Task: estimate the HSE06 result for monoclinic Ca4CoNiO6 [C2/m] (remark: doubtful).
Answer: computed bandgap energy 2.63 eV

Task: estimate the HSE06 result for the (11-20) surface of MoMnGaC [P-3m1] (5.9 Å film).
Answer: computed bandgap energy 0.00 eV

Q: What does HSE06 give for orthorhombic VW3Ir4 [Imm2]?
A: The computed bandgap energy is 0.00 eV.

Q: What does HISS give for GdPd2Si2 [Fmmm]?
A: The computed bandgap energy is 0.00 eV.